Q: What does LDA give for PbPtO4 [I41md] (remark: doubtful: it includes the strain energy of another functional's geometry)?
A: The enthalpy of formation is -0.99 eV per atom.

Q: What does PET-OMat-S (machine-learned potential) give for PdTi6Se2 [P-62m, hexagonal]?
A: The enthalpy of formation is -0.60 eV per atom.

Q: What does HSE12s+SOC give for Ba4SbO6 [R-3c, rhombohedral]?
A: The volume is 18.5 Å³ per atom.

Task: estimate the PBEsol result for Zn2SnPbS4 [R3m, rhombohedral].
Answer: D(E) averaged from about 0.2 eV below to about 0.2 eV above EF 0.083 states/eV per atom

Task: estimate the r2SCAN result for CoHfSi [Pnma, orthorhombic] (+1.2% biaxial strain in the (001) plane).
Answer: longest Hf–X distance (X = first-shell neighbor) 3.335 angstrom and out-of-plane strain normal to (001) -1.029 %

Task: estimate the HSE06 result for Sr2BaO3 [C2/c, monoclinic].
Answer: energy relative to the Immm ordering -0.459 meV per atom

Task: estimate the r2SCAN+rVV10 result for CdPb3Se4 [Amm2, orthorhombic].
Answer: median of the energy distribution of optical transitions 3.093 eV

Q: What does PBEsol give for NiPtCoFe [Pmmm, orthorhombic] (+1% biaxial strain in the (001) plane)?
A: The D(E) averaged from about 0.2 eV below to about 0.2 eV above EF is 0.771 states/eV per atom, the electron spin polarization in an energy window around EF is -43.66 %, the maximum site-projected spin moment is 2.861 μB, the elastic strain energy is 2.439 meV per atom and the half-trace of the in-plane stress tensor (compression negative) is 3.253 GPa.

Q: What does LDA give for Ti2NbVO8 [Pmmm]?
A: The enthalpy of formation is -3.20 eV per atom.

Task: estimate the r2SCAN result for InAlMgGeO6 [R3, rhombohedral].
Answer: volume 10.1 Å³ per atom

Q: What does SCAN give for alpha-PbO2-type stannic oxide [Pbcn, orthorhombic] (-4.5% biaxial strain in the (100) plane, other dimensions held)?
A: The electron effective mass is 0.24 mₑ.
When unstrained SnO2 (rutile, P42/mnm) is measured, the electron mass is 0.24 m_e.

Task: estimate the r2SCAN result for AlGa2NAs2 [P3m1, trigonal] (on the lattice of Ga2AlNP2).
Answer: average nearest-neighbour interatomic distance 2.141 angstrom and average As-site bond length (4 nearest neighbors) 2.325 angstrom